Task: estimate the PBEsol result for Zn2KRbP2 (P-3m1).
Answer: mass density 3.567 g cm⁻³, mean nearest-neighbour (NN) spacing 2.724 angstrom, lattice parameter along the a axis 4.052 angstrom, c-axis lattice parameter 10.39 angstrom and mean P-site bond distance (CN = 3) 2.340 angstrom

Q: What does r2SCAN give for SnHgCu2Se2Te2 (Fmm2)?
A: The mass density is 6.501 g cm⁻³, the mean nearest-neighbour (NN) spacing is 2.533 angstrom, the lattice parameter along the a axis is 8.578 angstrom, the unit cell dimension b is 8.600 angstrom, the c-axis lattice parameter is 11.90 angstrom and the average bond length from Cu to its 4 closest atoms is 2.505 angstrom.